First-principles data

Compound & Case & Functional & Remark & Ionic polarization from formal charges [μC/cm²] \\
\hline
perovskite SrTiO$_3$ with 1 Ti replaced by Hf in a supercell of 4 formula units & stress-free, space group P1, pseudocubic axes a ≤ b ≤ c & PBEsol & not checked against measurements; the cell is polar, so this may be a frozen ferroelectric's response; omits the quantum motion that keeps real SrTiO3 non-polar; includes local shifts around the defects & 13.0 \\
perovskite BaTiO$_3$ with 7 Ti replaced by Zr in a supercell of 8 formula units & one quasi-random atomic arrangement, vanishing stress tensor, symmetry R$\bar{3}$, pseudo-cubic axes a, b, c from shortest to longest & LDA & not checked against measurements; functionals disagree on whether it's polar; includes local shifts around the defects & 0.0 \\
8-formula-unit perovskite SrTiO$_3$ cell containing 2 Sc in place of Ti and 1 vacant O site & stress-free P1 cell, most stable ordering found, pseudocubic frame with a ≤ b ≤ c & r2SCAN+rVV10 & not checked against measurements; the cell is polar, so this may be a frozen ferroelectric's response; omits the quantum motion that keeps real SrTiO3 non-polar; includes local shifts around the defects & 6.2 \\
(Nd + Ta)-doped rutile TiO$_2$ (8-f.u. cell, Ti sites substituted with 1 Nd and 1 Ta) & most stable ordering identified (P1), optimized at zero stress, undistorted rutile axes labeled so that a ≤ b & LDA & not checked against measurements; functionals give different forms of the rutile cell; the cell is polar, so this may be a frozen ferroelectric's response; undoped rutile TiO2 comes out much too soft; includes local shifts around the defects & 11.9 \\
perovskite SrTiO$_3$ with 4 Sr replaced by Ba in a supercell of 8 formula units & Cc structure, single quasi-random supercell, no applied stress, pseudo-cubic axes a, b, c from shortest to longest & r2SCAN+rVV10 & not checked against measurements; the cell is polar, so this may be a frozen ferroelectric's response; omits the quantum motion that keeps real SrTiO3 non-polar; includes local shifts around the defects & 18.1 \\
perovskite SrTiO$_3$ with 1 Ti replaced by Zr in a supercell of 4 formula units & (001) layer strained to match SrRuO$_3$ in plane, space group P4, pseudocubic setting with a ≤ b & r2SCAN+rVV10 & not checked against measurements; functionals give different space groups; for one orientation of the dopants; the cell is polar, so this may be a frozen ferroelectric's response; omits the quantum motion that keeps real SrTiO3 non-polar; includes local shifts around the defects & 10.4 \\
perovskite BaTiO$_3$ with 4 Ti replaced by Hf in a supercell of 8 formula units & Cc structure, single quasi-random supercell, no applied stress, pseudo-cubic axes a, b, c from shortest to longest & LDA & not checked against measurements; the cell is polar, so this may be a frozen ferroelectric's response; includes local shifts around the defects & 10.4 \\
hafnium-alloyed rutile TiO$_2$ containing 5 Hf in place of Ti per 8 formula units & single SQS, zero stress, space group Imm2, ideal rutile axes with a ≤ b & PBEsol & not checked against measurements; the cell is polar, so this may be a frozen ferroelectric's response; undoped rutile TiO2 comes out much too soft; includes local shifts around the defects & 10.4 \\